Calculated properties

With GGA-PBEsol, we obtain for HgZnSTe (space group I212121) (+1.5% uniaxial strain along [001]) (remark: without LO-TO splitting) a top zone-centre optical mode of 293 1/cm.

Calculations on W2TiMoTe8 (space group P-6m2) (+0.75% uniaxial strain along [11-20]) with r2SCAN+rVV10 yield a lattice parameter c of 28.20 Å, a density of 8.060 g/cm3, an avg. NN distance rNN of 2.734 Å, a d_min(Te–first shell) of 2.727 Å, a maximum distance from Te to its first-shell neighbors of 2.753 Å and a mean transverse normal strain of -0.183 %.